First-principles data

Compound & System & Functional & Remark & Nuclear quadrupole coupling constant C_Q of ¹⁷O [MHz] \\
\hline
amorphous 3:1:2 indium-gallium-zinc oxide & O atom (bonded to 3 In and 1 Zn; 3.39 Å from the defect) at an O vacancy holding one H (charge -1; as H on metal; the missing O was bonded to 3 In and 1 Zn; nearest metals In at 1.7 Å, In at 2.1 Å, In at 2.5 Å, In at 2.7 Å and Zn at 3.7 Å) & LAK on r²SCAN geometries & such values missed their lab check; a learned potential made the glass; it may ionize in a larger cell; metals trap two of the electrons, and in HSE06 such forms are almost never as stable as charge +1 & 2.47 \\
amorphous 2:1:3 indium-gallium-zinc oxide & O atom (bonded to 1 Ga and 2 Zn; to 1 Ga and 3 Zn without the defect; 1.47 Å from the defect) at interstitial H (charge +1; as a hydroxyl; nearest metals Zn at 2.3 Å, Zn at 2.3 Å, Zn at 2.7 Å, Zn at 2.7 Å and Ga at 2.8 Å) & LAK on r²SCAN geometries & such values missed their lab check; a learned potential made the glass & 4.19 \\